Within HISS, near-interface C_Si in the HfO2/Si(001) system (top interface HfO2/Si(001), no. 1, 3.2 Å on the Si side) (remark: one site in one model; shallow levels aren't counted) is found to have a stable charge state throughout the Si band gap of 0.00 e.